Simulation summary

Within r2SCAN+rVV10, Tl₂Ge₂Te₃ (R-3m) is found to have a volume of 29.6 Å³ per atom.